First-principles data

alpha-Al2O3 was studied in r2SCAN, where its formation energy from the elements equals -3.3 eV atom⁻¹. In experiments on it, the formation enthalpy is -1669.8 kJ/mol (α, 298 K). Within r²SCAN+rVV10, NaTi(CO3)(PO4) [P21] is found to have a formation energy from the elements of -2.4 eV atom⁻¹. Within r2SCAN, Pt15AgB16 [Cm] is found to have a formation energy from the elements of -0.1 eV atom⁻¹. Nd2Bi [I4/mmm] was studied in r²SCAN+rVV10, where its formation energy from the elements equals -0.9 eV atom⁻¹. NiSnS [P213] was studied in r2SCAN, where its formation energy from the elements equals -0.4 eV atom⁻¹. Mg(OH)F [Pnma] was studied in r²SCAN+rVV10, where its formation energy from the elements equals -2.7 eV atom⁻¹. Within r2SCAN, Zr3RhS [Cmcm] is found to have a formation energy from the elements of -1.1 eV atom⁻¹. Nb5V3S20 [Cm] was studied in r²SCAN+rVV10, where its formation energy from the elements equals -1.0 eV atom⁻¹.